Compound & Symmetry & System & Functional & Remark & Result \\
\hline
rhombohedral BaPb2Nb2O8 & No. 160 & - & TM & - & electron band mass 1.06 m_0 \\
trigonal Ca3Cu6As3Sb2P & No. 157 & - & r2SCAN & - & density of states within about 0.4 eV of the Fermi energy 0.552 states/eV per atom \\
Mn6BGe2 & P31m & neutral Ge vacancy, 27-atom cell & r2SCAN & - & average nearest-neighbor outward relaxation at the defect site -0.047 Å; largest displacement of a host atom 0.102 Å \\
trigonal Hf4Bi2AsP & No. 164 & neutral Hf self-interstitial (Hf_i), relative to the pure elements, supercell of 32 atoms & LAK & doubtful: it includes the strain energy of another functional's geometry & E_f 4.79 eV \\
rhombohedral ordered In0.25Ga0.75S & No. 160 & neutral Ga self-interstitial (Ga_i), relative to the pure elements, supercell of 32 atoms & PET-MAD-S 1.6+D3(BJ) (machine-learned potential) & - & E_f 1.58 eV \\
tetragonal Au2AgIn2Sn & No. 115 & neutral In-on-Ag antisite defect (InAg), relative to the pure elements, supercell of 24 atoms & PBEsol & doubtful & E_f -0.85 eV \\
monoclinic YHOS & No. 11 & (010) surface, slab thickness = 9.7 Å & r²SCAN+D3(BJ)-ATM & - & surface energy σ 0.92 J/m² \\
tetragonal Nb3B2 & No. 127 & Mn replacing Nb (MnNb) (12-fold site), doped with 8.33% manganese & PBEsol & - & density of states within about 0.4 eV of the Fermi energy 0.360 states/eV per atom \\
monoclinic Sc3SiSe2 & No. 15 & (010) surface, slab thickness = 17.2 Å & PBEsol & - & density of states within about 0.2 eV of the Fermi energy 0.410 states/eV per atom \\
hexagonal CaYS2 & No. 194 & (11-20) surface, slab thickness = 5.8 Å & HSE06 & - & density of states within about 0.2 eV of the Fermi energy 0.455 states/eV per atom \\
tetragonal MgIr2In & No. 123 & neutral Ir-on-Mg antisite defect (IrMg), 32 atoms per supercell & HSE06 & - & density of states within about 0.4 eV of the Fermi energy 0.256 states/eV per atom \\
tetragonal CaFe2Si2 & No. 139 & (101) surface, slab thickness = 7.2 Å & HSE12s & - & theoretical Eg 0.00 eV \\